{"compound": "amorphous SiO2 with 4.1 OH per nm²", "system": "reaction O-H* + Ti(NMe2)4 → O-Ti(NMe2)3* + HNMe2 (Ti(NMe2)4 = tetrakis(dimethylamido)titanium) at a full inhibitor layer of acetic acid (bound by AcOH + OH* → C2H3O2* + H2O; 3.4 per nm²), less one molecule per cell,, 1.45 nm² cell, gas at 10 Pa", "method": "transition-state theory on HSE06-D3(BJ)//r2SCAN+rVV10", "remark": "not checked against measurements; from a constrained structure, not a true saddle; one patch of a glass that a learned potential made; the separated products may be too high; the slab has a lower form; with estimated vibrations", "log10 of the net turnover frequency in s⁻¹ at 150 °C, neglecting competing reactions": 2.3, "log10 of the net turnover frequency in s⁻¹ at 250 °C, neglecting competing reactions": 0.9, "log10 of the net turnover frequency in s⁻¹ at 350 °C, neglecting competing reactions": -0.1}